Simulation summary

Q: What does HSE06 give for monoclinic Sn<sub>6</sub>Se<sub>5</sub>Te [C2/m]?
A: The computed E<sub>gap</sub> is 0.00 eV.

Q: What does AM05 give for Cs2Li2ZrSe4 [C222]?
A: The computed E<sub>gap</sub> is 2.56 eV.